Simulation summary

Compound; Case; Method; Remark; q(EF = E_VBM), a-ZrO2 [e]; Stable charge q with the Fermi energy at the amorphous ZrO2 conduction-band edge [e]
an O vacancy near the interface of amorphous ZrO2 on amorphous SiO2; 0.3 Å into the amorphous ZrO2 from interface 1; HSE; "one site in one model; shallow levels aren't counted; a lower structure may be missing"; 2; 0.00